r2SCAN with independent particles and r2SCAN's gap, at long wavelengths gives cubic SrF2 [Fm-3m, #225] (geometry optimized with r2SCAN) a refractive index (RI) of 1.49 and a birefringence Δn of 0.000. In experiments on SrF2 (Fm-3m), the refractive index is 1.438 (at 538 nm).